{"compound": "Cd2SeS", "space_group": "Pmc21", "method": "r2SCAN", "rigidity modulus [GPa]": 16, "E [GPa]": 43}
{"compound": "Cu3Ga", "space_group": "Pm-3m", "method": "r2SCAN", "rigidity modulus [GPa]": 44, "E [GPa]": 121}
{"compound": "ErScZr2Ru4", "space_group": "P4/mmm", "method": "r2SCAN", "rigidity modulus [GPa]": 78, "E [GPa]": 203}
{"compound": "LiRaN", "space_group": "P213", "method": "r2SCAN+rVV10", "rigidity modulus [GPa]": 23, "E [GPa]": 58}
{"compound": "Ti3V2O6", "space_group": "C2/m", "method": "r2SCAN", "rigidity modulus [GPa]": 106, "E [GPa]": 266}
{"compound": "AlF3", "space_group": "P6_322", "method": "r2SCAN", "rigidity modulus [GPa]": 83, "E [GPa]": 196}
{"compound": "Li6MgCl8", "space_group": "P-42m", "method": "r2SCAN", "rigidity modulus [GPa]": 8, "E [GPa]": 22}
{"compound": "Hf3TiNi4Ge4", "space_group": "I-42m", "method": "r2SCAN", "rigidity modulus [GPa]": 93, "E [GPa]": 233}
{"compound": "CdZn2MoN4", "space_group": "Pmn2_1", "method": "r2SCAN", "rigidity modulus [GPa]": 55, "E [GPa]": 147}
{"compound": "InAl4N5", "space_group": "P2_1", "method": "r2SCAN+rVV10", "rigidity modulus [GPa]": 113, "E [GPa]": 285}
{"compound": "Y2VO5", "space_group": "Pnma", "method": "r2SCAN", "rigidity modulus [GPa]": 72, "E [GPa]": 184}
{"compound": "wurtzite MgTe", "method": "r2SCAN", "rigidity modulus [GPa]": 13, "E [GPa]": 35}
{"compound": "Fe3Pd", "space_group": "Fm-3m", "method": "r2SCAN", "rigidity modulus [GPa]": 68, "E [GPa]": 180}
{"compound": "MgZn3O4", "space_group": "P6_3mc", "method": "r2SCAN", "rigidity modulus [GPa]": 44, "E [GPa]": 119}
{"compound": "Ti2NbWC4", "space_group": "Cmmm", "method": "r2SCAN", "rigidity modulus [GPa]": 224, "E [GPa]": 543}
{"compound": "Na2IrTaO6", "space_group": "P21/c", "method": "r2SCAN", "rigidity modulus [GPa]": 94, "E [GPa]": 232}
{"compound": "Mg4FeRh5", "space_group": "P4/mmm", "method": "r2SCAN", "rigidity modulus [GPa]": 74, "E [GPa]": 189}
{"compound": "CaZnSiH", "space_group": "P4/nmm", "method": "r2SCAN", "rigidity modulus [GPa]": 33, "E [GPa]": 81}
{"compound": "CaPt3O6", "space_group": "Cmmm", "method": "r2SCAN", "rigidity modulus [GPa]": 73, "E [GPa]": 195}
{"compound": "Cr3N2", "space_group": "I4/mmm", "method": "r2SCAN", "rigidity modulus [GPa]": 146, "E [GPa]": 347}
{"compound": "Y2Hf3N6", "space_group": "C2/m", "method": "r2SCAN", "rigidity modulus [GPa]": 129, "E [GPa]": 315}
{"compound": "MgCdS2", "space_group": "P-4m2", "method": "r2SCAN", "rigidity modulus [GPa]": 19, "E [GPa]": 51}
{"compound": "Li3YSb2", "space_group": "P-3m1", "method": "r2SCAN+rVV10", "rigidity modulus [GPa]": 37, "E [GPa]": 89}
{"compound": "CdIn2GeN4", "space_group": "Pnma", "method": "r2SCAN", "rigidity modulus [GPa]": 60, "E [GPa]": 158}